DFT results

Calculations on Sr6PdPt (#149) with GGA-PBE yield a formation enthalpy of -0.44 eV atom⁻¹. With r²SCAN, we obtain for SrBi2O6 (#162) a formation enthalpy of -1.49 eV atom⁻¹. With r²SCAN, we obtain for Sr3Al2O6 (tristrontium aluminate) (#139) a formation enthalpy of -3.17 eV atom⁻¹. Experimentally, Sr3Al2O6 (Pa-3) has a formation enthalpy of -844.79 kcal/mol (298 K). With r²SCAN, we obtain for Li4Pt3Bi3 (#44) a formation enthalpy of -0.53 eV atom⁻¹.